First-principles data

compound & system & theory & remark & switching barrier [meV per formula unit] & energy of the reversed state relative to the start, with the dopants left in place [meV per formula unit] & spontaneous polarization (half the charge switched along c) [μC/cm²] & spontaneous polarization (normal to the film) [μC/cm²] \\
\hline
lanthanum-doped HfO$_2$ in the polar Pca2_1 phase, La on 6.25% of cation sites with compensating V_O on 1.56% of O sites & (111) film, -2% biaxial strain, Hf$_{30}$La$_2$O$_{63}$ SQS cell, homogeneous polarization switching with polar and spacer layers interchanged & r²SCAN+rVV10 & not checked against measurements & 68.2 & 33.2 & 52.6 & 31.3 \\